DFT results

Task: estimate the optB86b-vdW on r²SCAN geometries result for Ru dissolved in trimolybdenum silicide (Mo3Si) (No. 223) (chemical-potential range limited by precipitation of the pure elements or by vacancies forming spontaneously, without other compounds as competing phases) (remark: the same calculation in r2SCAN missed its lab check; this route is in doubt).
Answer: activation energy for Mo-vacancy-mediated diffusion at equilibrium under Mo-rich conditions, referenced to the most stable site 4.63 eV and Q (V_Mo mechanism, equilibrium, Si-rich, from the most stable site) 4.16 eV

Task: estimate the RPBE on r²SCAN geometries result for Sb dissolved in AlMo3 (No. 223) (chemical-potential range limited by precipitation of the pure elements or by vacancies forming spontaneously, without other compounds as competing phases) (remark: the same calculation in r2SCAN missed its lab check; this route is in doubt).
Answer: activation energy for Mo-vacancy-mediated diffusion at equilibrium under Mo-rich conditions, referenced to the most stable site 7.04 eV and Q (V_Mo mechanism, equilibrium, Al-rich, from the most stable site) 5.50 eV

Q: What does PBEsol on r²SCAN geometries give for dissolved Ga in Mo2C (Pbcn) (rich limits set by the pure elements or spontaneous vacancies, ignoring other compounds) (remark: the same calculation in r2SCAN missed its lab check)?
A: The activation energy for Mo-vacancy-mediated diffusion at equilibrium under Mo-rich conditions, referenced to the most stable site is 5.48 eV and the Q (V_Mo mechanism, equilibrium, C-rich, from the most stable site) is 5.17 eV.